{"formula": "Fe", "sg": "Fm-3m", "lab value": "Fe (Im-3m): bulk modulus = 165 GPa", "xc": "GGA-PBEsol", "remark": "doubtful", "compression modulus [GPa]": 319}
{"formula": "rock-salt TlBr", "sg": "Fm-3m", "case": "on the lattice of TlCl", "lab value": "unstrained TlBr (Pm-3m): shear modulus = 8.8 GPa, Young's modulus = 24 GPa", "xc": "PBE+SOC", "Voigt–Reuss–Hill shear modulus [GPa]": 7.38, "E_VRH [GPa]": 20.30, "C11 [GPa]": 61.16, "C12 [GPa]": 10.15, "C44 [GPa]": 2.09}